DFT results

Within HSE06, SrPd2Sn2 (P-1, #2) is found to have a calculated E_g of 0.00 eV.
Within HSE06, Co4Rh (I4/m, #87) (+2% biaxial strain in the (001) plane) is found to have a calculated E_g of 0.00 eV.
Hf2SnS6 (P-3m1, #164) (at 1 GPa) was studied in M08-HX, where its calculated E_g equals 4.23 eV.
TaMoS3Te (P3m1, #156) (+2% biaxial strain in the (0001) plane, other dimensions held) was studied in HSE06+D3(BJ), where its calculated E_g equals 0.00 eV.
Within r2SCAN+D3(BJ)-ATM, Sr2AuBiO6 (C2/m, #12) (+1.6% biaxial strain in the (010) plane) is found to have a calculated E_g of 1.82 eV.
In2AlN3 (P3m1, #156) was studied in B1WC, where its calculated E_g equals 1.42 eV.
Within HISS, SrAg2PbS4 (I-42m, #121) is found to have a calculated E_g of 0.00 eV.
SnSi5 (P3m1, #156) was studied in B3PW91, where its calculated E_g equals 1.11 eV.